r2SCAN + a Boltzmann-Landauer line model gives a polycrystalline CsCl-type NiAl interconnect line with no liner (trench twice as deep as wide, 295 K, diffuse walls, grains as long as the conductor is wide) (remark: not checked against measurements; some of the line model's inputs missed their lab checks; the grain boundaries' resistance may not be converged; the grain boundaries' resistance may depend on the cell) a resistivity added by grain-boundary scattering (10 nm wide trench) of 7.47 μΩ cm and a resistivity added by grain-boundary scattering (20 nm wide trench) of 3.73 μΩ cm.